Computed values

AgCuSn$_2$ intermetallic (#164)
functional: SevenNet-0 (machine-learned potential)
bulk modulus B: 63 GPa